DFT results

B-tantala, Cl_O defect, Wyckoff position 4e, coordinated by 2 Ta at 1.91 Å on average by hybrid DFT (HSE06) (remark: this method missed its lab check on levels) => zero-phonon line for hole capture in charge state 0 4.54 eV, lattice relaxation energy for hole capture by the 0 charge state 0.66 eV, average vibrational quantum for hole capture by a center of charge 0 80 meV, lower-bound estimate of the Huang–Rhys parameter S for hole trapping in charge state 0 8.2, classical hole capture barrier (q = 0) 5.71 eV, PL peak position for radiative hole capture by the 0 charge state 3.88 eV
orthorhombic HZO (#65), Er_Hf defect by hybrid DFT (HSE06) (remark: a lower state may be missing; a charge may not be stable; not checked against measurements) => ZPL of the conduction-band-to-defect transition (initial charge state 0) 4.98 eV, relaxation energy E_rel (electron capture, initial charge 0) 1.48 eV, average phonon energy for electron capture in charge state 0 48 meV, S (Huang–Rhys, lower bound) for e⁻ capture at q = 0 30.8, classical barrier for nonradiative electron capture in the 0 charge state 2.07 eV, PL band maximum ħω_max for radiative capture of a CBM electron in charge state 0 3.50 eV
alpha-Si3N4 (P31c), Ag on Si's site, on the 6c site with 4 N neighbours at a mean 1.74 Å by r²SCAN with HSE06 band edges => ZPL of the conduction-band-to-defect transition (initial charge state -1) 3.65 eV, relaxation energy E_rel (electron capture, initial charge -1) 0.73 eV, average phonon energy for electron capture in charge state -1 78 meV, classical barrier for nonradiative electron capture in the -1 charge state 2.95 eV, emission FWHM at 300 K for electron capture in charge state -1 0.59 eV
2H-MoS2 (P63/mmc), Ti on Mo's site by hybrid DFT (HSE06) (remark: this method missed its lab check on levels) => zero-phonon line for hole capture in charge state -2 0.83 eV, lattice relaxation energy for hole capture by the -2 charge state 0.02 eV, PL peak position for radiative hole capture by the -2 charge state 0.81 eV, emission linewidth at 300 K for hole capture by the -2 charge state 0.07 eV